HSE12 gives a (11-20)-oriented surface of Co-Ni compound Co<sub>2</sub>Ni<sub>7</sub> (space group P-31m, No. 162) (6.4 Å film) (remark: doubtful: it includes the strain energy of another functional's geometry) a surface formation energy of 1.73 J m⁻².